First-principles data

Task: estimate the ωB97M-V/SMD//B3LYP-D4 result for the aqueous cleavage of the Ge-N bond of Ge(OH)3-NHGeH3 (a cluster model of germanium oxynitride) by water (3 further explicit waters, in pure water, associative path) (remark: this method missed its lab check).
Answer: electronic energy change on forming the reactant complex from the isolated reactants -46.2 kJ mol⁻¹, E_elec rel. to isolated reactants (TS1, Ge-O formation, 2 × H transfer) -1.9 kJ mol⁻¹, electronic energy of the adduct intermediate relative to the separated reactants -71.1 kJ mol⁻¹, electronic energy of TS2 (Ge-N bond cleavage) relative to the separated reactants -41.3 kJ mol⁻¹ and product complex (PC) electronic energy relative to infinitely separated reactants -53.8 kJ mol⁻¹

Q: What does ωB97M-V/SMD//B3LYP-D4 give for breaking of the Ti–O bond in the TiO2 model compound Ti(OH)3-OTi(OH)3 by ethanoic acid under aqueous conditions (3 extra explicit H2O, [etchant] = 1 M, incoming ligand coordinates to the metal first) (remark: this method missed its lab check; includes the metal's uptake of water; the metal may hold too few waters; forms with a further bridge, which can be much lower, were left out)?
A: The electronic energy change on forming the reactant complex from the isolated reactants is -88.6 kJ mol⁻¹, the electronic energy ΔE of the first TS (formation of the titanium-oxygen bond) with the isolated reactants as zero is -84.5 kJ mol⁻¹, the ΔE_el(INT1, bond intact, new non-aqua ligand on the metal) vs. separated reactants is -100.5 kJ mol⁻¹, the electronic energy change from the isolated reactants to transition state 2 (hydrogen transfer) is -58.9 kJ mol⁻¹, the electronic energy of IM2 (uncleaved, with a new non-water group attached to the metal) relative to the sum of the isolated reactant energies is -87.0 kJ mol⁻¹ and the product complex (PC) electronic energy relative to infinitely separated reactants is -51.7 kJ mol⁻¹.